Formula	Symmetry	System	Functional	Remark	Substitution energy [eV]
monoclinic titanium trisulfide (TiS₃)	P2₁/m, #11	phosphorus incorporated on the sulfur sublattice (site 2 of 3), sublattice concentration 1/24	PBE+D3(BJ)	-	2.07
cubic Ni₂AgSn	Fm3̄m, #225	lithium incorporated on the nickel sublattice, sublattice concentration 1/16	optB88-vdW	doubtful: it includes the strain energy of another functional's geometry	-0.84
NiAs-type AuSn	-	bismuth incorporated on the tin sublattice, sublattice concentration 1/16	PBE	doubtful: it includes the strain energy of another functional's geometry	0.27
Li2TaNbO6	R-3	Zr substituting for Ta, 1 in 4	PBE	-	1.44
tetragonal Fe₆PtPd	P4/mmm, #123	lead incorporated on the platinum sublattice, sublattice concentration 1/4	PBE	-	1.95
rhombohedral ruthenium aluminide (RuAl)	R3̄m, #166	tin incorporated on the aluminum sublattice, doped at 1 in 16, biaxially strained by -1.5% in the (111) plane	SevenNet-l3i5 (machine-learned potential)	-	1.55
tetragonal KIn₄	I4/mmm, #139	cesium incorporated on the potassium sublattice, sublattice concentration 1/5	PBE	-	0.09
hexagonal Ni₂Al₅	P6₃/mmc, #194	cobalt incorporated on the nickel sublattice (9-fold site), sublattice concentration 1/8	r2SCAN	-	0.08